* HfO$_2$ (amorphous) on WSe$_2$ (monolayer), W atom (bonded to 1 H at 1.88 Å and 5 Se at 2.49 to 2.53 Å; bonded to the added H; 3.1 Å into the monolayer WSe2 from the other interface) at a Se vacancy with added 2 H (charge -1; spin moment 1 μB; 2.0 Å into the monolayer WSe2 from the interface) in a stack: HSE06 on HSE06+D3(BJ) geometries (remark: one small model of the interface) IAO partial charge on W in the ground state 0.33 e